Computed values

r²SCAN gives Ta2Ru5Si (Pbam) a Ta-5d N(EF) per eV per Ta atom of 0.21, a Ru-4d N(EF) per eV per Ru atom of 0.63 and a Si-3p N(EF) per eV per Si atom of 0.13.

r²SCAN gives Pt8As (I4/mmm, tetragonal) a Pt-5d N(EF) per eV per Pt atom of 1.07, an As-4s N(EF) per eV per As atom of 0.065 and an As-4p N(EF) per eV per As atom of 0.14.

r²SCAN predicts that Pt14CuGe (Cmmm) has a Pt-5d N(EF) per eV per Pt atom of 0.86, a Cu-3d N(EF) per eV per Cu atom of 0.35, a Ge-4s N(EF) per eV per Ge atom of 0.093 and a Ge-4p N(EF) per eV per Ge atom of 0.17.

r²SCAN predicts that Y2NiGe2 (C2/m, monoclinic) has an Y-4d N(EF) per eV per Y atom of 0.65, a Ni-3d N(EF) per eV per Ni atom of 0.54, a Ge-4s N(EF) per eV per Ge atom of 0.015 and a Ge-4p N(EF) per eV per Ge atom of 0.23.

r²SCAN predicts that Sc3MgRh (C2/m, monoclinic) has a Sc-3d N(EF) per eV per Sc atom of 0.73 and a Rh-4d N(EF) per eV per Rh atom of 0.36.

r2SCAN+rVV10 predicts that LaTe (P6_3/mmc, hexagonal) has a La-5d N(EF) per eV per La atom of 0.34, a La-4f N(EF) per eV per La atom of 0.061, a Te-5s N(EF) per eV per Te atom of 0.001 and a Te-5p N(EF) per eV per Te atom of 0.026.

r²SCAN predicts that WGaAl4 (P6322) has a W-5d N(EF) per eV per W atom of 0.37, a Ga-4s N(EF) per eV per Ga atom of 0.018, a Ga-4p N(EF) per eV per Ga atom of 0.090 and an Al-3p N(EF) per eV per Al atom of 0.054.

r²SCAN gives Ba2Au3As (Fmmm, orthorhombic) a Ba-5d N(EF) per eV per Ba atom of 0.38, an Au-5d N(EF) per eV per Au atom of 0.072, an As-4s N(EF) per eV per As atom of 0.016 and an As-4p N(EF) per eV per As atom of 0.41.

r²SCAN predicts that Pt6ZnGa8 (R-3, rhombohedral) has a Pt-5d N(EF) per eV per Pt atom of 0.15, a Zn-3d N(EF) per eV per Zn atom of 0.010, a Ga-4s N(EF) per eV per Ga atom of 0.052 and a Ga-4p N(EF) per eV per Ga atom of 0.18.

r²SCAN predicts that Nb2NiSe4 (C2/m, monoclinic) has a Ni-3d N(EF) per eV per Ni atom of 0.52, a Nb-4d N(EF) per eV per Nb atom of 1.04 and a Se-4p N(EF) per eV per Se atom of 0.15.

r²SCAN predicts that Sr4Au3Sn (Pmm2, orthorhombic) has a Sr-4d N(EF) per eV per Sr atom of 0.60, an Au-5d N(EF) per eV per Au atom of 0.040, a Sn-5s N(EF) per eV per Sn atom of 0.018 and a Sn-5p N(EF) per eV per Sn atom of 0.99.

r²SCAN predicts that LaMg2PtGa (I4mm) has a La-5d N(EF) per eV per La atom of 0.93, a La-4f N(EF) per eV per La atom of 0.12, a Pt-5d N(EF) per eV per Pt atom of 0.22, a Ga-4s N(EF) per eV per Ga atom of 0.042 and a Ga-4p N(EF) per eV per Ga atom of 1.04.